Simulation summary

Crystal	Symmetry	System	Functional	Remark	Result
CH3CH2I(a) → C2H5(a) + I(a) on the Ru(0001) surface with a preadsorbed fluorine density of 11.8 atoms/nm²	-	A = 1.02 nm²	harmonic transition-state theory on r2SCAN+rVV10//rev-vdW-DF2	the same calculation in rev-vdW-DF2 missed its lab check on clean surfaces' barriers; the barrier may be far too high, as the path may not begin at the reactant's lowest pose; only an estimate, as no saddle converged	log10 of the forward rate constant in s⁻¹ (200 °C) -5.8; log10 of the forward rate constant in s⁻¹ (300 °C) -2.6; log10 of the forward rate constant in s⁻¹ (400 °C) -0.3; log10 of the reaction probability per collision from the gas (300 °C, if the layer doesn't block it) -7.4
alpha-Al2O3	No. 167	substitutional arsenic on the oxygen site (As_O), charge state 0, 1 unpaired electron, defect density 1e20 cm⁻³, isotropic average	HSE06 (partly with r2SCAN force constants) + T-matrix and Boltzmann transport	the same calculation in r2SCAN missed its lab check; leaves out scattering by the defect's spin or reorientation	lattice thermal conductivity at 300 K (with only the defect's mass change) 31.4 W/(m K); lattice thermal conductivity at 300 K (with only the defect's force-constant change) 26.3 W/(m K)
OH-terminated α-cristobalite SiO2(101) with 4.9 OH nm⁻² as single silanols	-	reaction Zn-O-H* + Sn(NMe2)4 → Zn-O-Sn(NMe2)3* + HNMe2 (next cycle's ligand exchange; following O-H* + ZnMe2 → O-ZnMe* + CH4 and then O-ZnMe* + H2O → O-Zn(OH)* + CH4; the grafted Zn is bonded to one O and one OH of the surface), simulation cell of area 1.63 nm²	RPBE//r2SCAN+rVV10	not checked against measurements	adsorption energy before reaction (negative if bound) -0.20 eV; reaction energy (from the separated reactants to the separated products) -0.72 eV; reaction energy (from the separated reactants to the separated products, at the best site found) -0.71 eV; reaction energy (from the separated reactants to the adsorbed products, before desorption) -0.57 eV; desorption energy of the gaseous product -0.15 eV
amorphous InGaZnO4 with a surface OH density of 6.9 nm⁻²	-	band of the O-H stretch of hydrogen-bonded OH bonded to Ga (one mode per cell) at the reacting site before the step O-ZrCl3* + H2O → O-ZrCl2(OH)* + HCl (earlier: ZrCl4 binds at O-H and loses Cl as HCl), simulation cell of 1.2 nm²	DFT (PBEsol)	not checked against measurements; one small patch, and a learned potential made the glass; other bonds also changed, which the equation doesn't show	infrared intensity (per cell, field normal to the surface) 0.3 km/mol